compound; space group; system; theory; remark; change in the rigid work of separation per Sn atom (from the pure crystal's) [eV]; peak traction (in rigid separation, estimated at r2SCAN's peak opening) [GPa]; relative change in the peak traction (from the pure crystal's, estimated at r2SCAN's peak opening) [%]
Mo (molybdenum); Im-3m, #229; decohesion at a (100) layer of tin atoms substituting for molybdenum, Sn areal density 2.52 nm⁻², i.e. 1 per 4 in-plane primitive cells, uncharged cell, interlayer spacing 1.58 Å at the cut; PBEsol on rescaled r2SCAN geometries; "not checked against measurements; may be of another magnetic state"; -2.71; 37.0; -12.4